DFT results

formula, symmetry, case, functional, remark, result
amorphous InGaZnO4 of low density (4.75 g/cm³), -, "O atom (bonded to 2 In and 1 Zn; 2.92 Å from the defect) at an O vacancy (charge 0; the missing O was bonded to 2 In, 1 Ga and 1 Zn; nearest metals Zn at 1.8 Å, Ga at 1.9 Å, In at 2.6 Å, In at 2.6 Å and Ga at 3.3 Å)", LAK on r2SCAN geometries, "such values missed their lab check; a learned potential made the glass; the sign means little, as η is near 1", C_Q(¹⁷O) 4.80 MHz
amorphous Al2O3 on amorphous In3GaZn2O8, -, "O atom (bonded to 1 H at 0.98 Å, 1 Zn at 1.99 Å and 1 In at 2.15 Å; bonded to the added H; 1.5 Å into the amorphous In3GaZn2O8 from the interface) at an O vacancy with added 2 H (charge +4; 2.0 Å into the amorphous In3GaZn2O8 from the interface) in a stack", HSE06 ΔSCF, atoms' shifts narrowly missed their lab check; one small model of the interface; includes a wider rearrangement of the stack; the passivant doesn't stay bonded at the defect, O 1s core-level shift relative to the same atom in the defect-free structure 2.70 eV
protonolysis reaction MoF6(g) + HCl(g) → MoClF5(g) + HF(g), -, -, PBE0-D3(BJ)//ωB97X-D3(BJ), the same calculation in ωB97M-V missed its lab check on transition metals' reaction enthalpies, enthalpy change of the reaction at 298 K 23.7 kJ mol⁻¹
gaseous Ti(OiPr)2, -, name: diisopropoxotitanium, B2GP-PLYP-D3(BJ)//ωB97X-D3(BJ), not checked against measurements, vertical ionization potential 6.33 eV; IE_ad 6.12 eV
ZrSn2, "Fddd, #70", "r2SCAN structure, axes a < b < c", DFT-PBEsol, -, "specific Sharvin conductance, (111) plane 0.435 ×10¹⁵ S/m²"
oxygen vacancy near the a-Al2O3/a-SiO2 interface, -, "1.4 Å into the amorphous SiO2 from interface 2, at a site bonded to 1 Al + 1 Si", DFT-HSE06, one site in one model, "net magnetic moment (spin only) in charge state +1 1 μ_B; d_min(Si-Al) across the vacancy, q = +1 3.42 angstrom; largest Hirshfeld-projected spin on any one atom, an Si atom, charge state +1 0.58 μ_B"
"O-site vacancy in amorphous quaternary In–Ga–Zn–O, In:Ga:Zn = 5:1:6", -, "162-atom sample no. 7, Fermi level at the conduction band minimum, against ½O2", DFT-r2SCAN, a learned potential made the glass; not checked against measurements; corrected for the glass's own relaxation, formation energy at the most stable site in charge state +2 1.39 eV
an O vacancy in amorphous In-Ga-Zn oxide (In:Ga:Zn = 1:3:2), -, "168-atom sample no. 2, Fermi level at the conduction band minimum, against ½O2", DFT-HSE06, a learned potential made the glass; not checked against measurements, "formation plus migration energy for long-range diffusion, from the lowest-energy site, charge state +2 4.50 eV"
Al(C2H5)I* → Al(C2H5)* + I* on Al/Sc-terminated Al3Sc(111), -, -, r2SCAN+rVV10//rev-vdW-DF2, this method puts whole depositions too far uphill, "energy change of the surface reaction, each species adsorbed on its own -0.19 eV"
half-Heusler CaAuBi, -, r2SCAN structure, HSE06 + Boltzmann transport with a constant mean free path, "the same calculation in r2SCAN missed its lab check; without dispersion, so weakly bound layers or chains may lie too far apart; its Fermi surface is small, so slight doping could change this greatly", effective carrier density derived from the magnitude of the averaged Hall coefficient at 295 K 0.0337 ×10²² cm⁻³; 295 K Hall mobility per nm of MFP 10.1 cm²/(V s)
aqueous-phase hydrolysis of the Si-C linkage by H3O⁺ in the Si(OH)F2-CH3 cluster representing a low-κ organosilicate dielectric, -, "3 further explicit waters, etchant at 1 mol/L, associative path", PBE0-D3(BJ)/SMD//B3LYP-D4, "this method missed its lab check; probably too high, as the hydronium must stay beside the bond", "ΔGRC relative to isolated reactants (T = 25 °C) 27.8 kJ mol⁻¹; ΔG of the adduct intermediate with respect to the separate reactants at 25 °C 68.2 kJ mol⁻¹; relative Gibbs energy of TS2 at 25 °C (Si-C cleavage and 3 H transfers, separated reactants = 0) 185.9 kJ mol⁻¹; ΔG of the product complex vs. separated reactants (25 °C) -35.1 kJ mol⁻¹"
slab of Si(111) whose top-layer atoms are each capped with one H, -, "etch step (*Si)3Si• + CF3I(g) → (*Si)3SiI + CF3(g) (the dangling bond taking I from CF3I), 1.15 nm² cell", r2SCAN+rVV10, not checked against measurements, reactant adsorption energy (negative if bound) -0.31 eV; energy of the separated products relative to the separated reactants -0.73 eV; energy change on forming the adsorbed products from the separated reactants -0.88 eV; energy required to desorb the volatile reaction product 0.14 eV
Ru(EtCp)2 adsorbed on bare Ta(110), -, "coverage 0.81 per nm², intact", rev-vdW-DF2, "partly dissociated, with a bond stretched by over 18%; at best metastable, as a reacted form is lower in r2SCAN+rVV10", shortest bond from adsorbate Ru to surface Ta 2.86 angstrom
clean copper (111) surface, -, "tetrakis(dimethylamido)hafnium adsorbed on a full inhibitor layer of methanesulfonic acid (bound by MeSO3H → CH3SO3* + ½ H2; 5.4 per nm²), 1.48 nm² cell", transition-state theory on optB88-vdW//r2SCAN+rVV10, not checked against measurements; the reference layer relaxed to a lower form; with estimated vibrations, "lg(k_des/s⁻¹), molecular desorption, T = 150 °C 10.6; lg(k_des/s⁻¹), molecular desorption, T = 250 °C 12.2"
"near-interfacial V_O defect with one H atom added, a-SiO2 on a-InGaZnO4, model #2", -, 0.5 Å into the amorphous SiO2 from interface 2, DFT-r2SCAN, one site in one model; includes a wider rearrangement of the stack; not checked against measurements, detachment energy of hydrogen as a free atom when the Fermi level lies at the conduction band edge of amorphous InGaZnO4 3.30 eV
"polar orthorhombic HfO2 (S.G. 29, Pca21), 3.12% O site vacancies, uncompensated", -, "(001) film at 0% biaxial strain, Hf32O62 cell, single domain, axis 1 the long one and 3 along the polarization as counted from fluorite", DFT-PBEsol, not checked against measurements, "d33,f along the film normal -4.44 pm/V"
"methylated a-SiO2 slab modeling SiOCH, bearing 2.8 Si-CH3 groups and 1.4 OH groups per nm²", -, "reaction Mo(cht)(CO)3 → Mo(cht)(CO)2* + CO (Mo(cht)(CO)3 = tricarbonyl(cycloheptatriene)molybdenum), 1.45 nm² cell", HSE06-D3(BJ)//r2SCAN+rVV10, not checked against measurements; one patch of a glass that a learned potential made; the slab may have a lower form, "final-state energy with products adsorbed, relative to reactants at infinite separation 0.69 eV; energy of the separated products relative to the separated reactants 0.86 eV; byproduct desorption energy, E_des 0.17 eV"
reaction TaCp(CO)* → Ta(Cp)* + CO* on N-terminated ε-TaN(10-11), -, -, harmonic transition-state theory on r2SCAN+rVV10//rev-vdW-DF2, the same calculation in rev-vdW-DF2 missed its lab check on barriers; an earlier saddle may be higher, "base-10 logarithm of the forward reaction rate constant in s⁻¹ at 200 °C -2.8; base-10 logarithm of the forward reaction rate constant in s⁻¹ at 300 °C 0.1; base-10 logarithm of the forward reaction rate constant in s⁻¹ at 400 °C 2.1; common logarithm of the rate constant of the back reaction in s⁻¹ per site, at 300 °C and unit coverages 9.5"
the third transition state in the aqueous cleavage of the Si-N bond of Si(NHSiH3)F2-NHSiH3 (a cluster model of silicon nitride) by OH⁻, -, "3 further explicit waters, etchant at 1 mol/L, associative path; at this point: Si-N breaks and H transfer", ωB97M-V/SMD//B3LYP-D4, -, Wiberg bond order (WBO) of the silicon–nitrogen bond to the leaving group 0.35; charge of the central Si in Knizia's intrinsic atomic orbital scheme 1.86 e; IAO atomic charge on the departing N atom -0.95 e
Al(CH2CHCH2)(C2H5)(ads) on NiAl(110) with Al/Ni termination, -, -, optB88-vdW//rev-vdW-DF2, the same calculation in rev-vdW-DF2 missed its lab check, formation energy w.r.t. Al(s) + CH4(g) + H2(g) 3.07 eV
Ge DB backed by three Ge atoms near the Ge(001)/Al2O3 interface, -, "0.6 Å into the Ge from interface 2, the lower (001) face of Ge against Al2O3, total charge +1, reaction: Ge-H + H on an anion → bare Ge + H2", DFT-r2SCAN, one path at one site in one model; a doubtful saddle; no saddle lies above both ends; a lower spin state wasn't relaxed; not checked against measurements, ETS − EFS 0.00 eV
non-crystalline In–Ga–Zn oxide with [In]:[Ga]:[Zn] = 2:1:1, -, "O atom (bonded to 2 In and 1 Ga; 3.55 Å from the defect) at an O vacancy holding one H (charge +1; as H on metal; the missing O was bonded to 4 In; nearest metals In at 2.0 Å, In at 2.3 Å, In at 2.5 Å, In at 2.7 Å and In at 3.6 Å)", HSE06 on r2SCAN geometries, such values missed their lab check; a learned potential made the glass, C_Q(¹⁷O) 4.95 MHz
adlayer of MeCp on Si-terminated PtSi(011) (axes b < a < c), -, 1.58 nm² cell, rev-vdW-DF2, not checked against measurements, "integral formation energy per adsorbate at 0.6 nm⁻², CH4(g)/H2(g) references 5.10 eV; integral formation energy per adsorbate at 1.3 nm⁻², CH4(g)/H2(g) references 5.09 eV; integral formation energy per adsorbate at 1.9 nm⁻², CH4(g)/H2(g) references 5.12 eV; integral formation energy per adsorbate at 2.5 nm⁻², CH4(g)/H2(g) references 5.13 eV; integral formation energy per adsorbate at 3.2 nm⁻², CH4(g)/H2(g) references 5.35 eV; integral formation energy per adsorbate at 5.1 nm⁻², CH4(g)/H2(g) references 5.70 eV"
individual H2S molecule on an unsupported graphene monolayer containing a single-ring six-vacancy cluster with 6 N_C substitutions on its rim, -, in its physisorption well on the way in, r2SCAN+rVV10, the molecule can also react with the sheet, COM distance from the sheet midplane 2.22 angstrom; lateral center-of-mass offset from the defect center 0.01 angstrom; angle between the line from the molecule's S to the mean of its H and the normal that points away from the sheet 180 degrees; molecular Bader charge 0.00 e; shortest H(molecule)–N(sheet) distance 2.30 angstrom; longest S-H bond length in the molecule 1.348 Å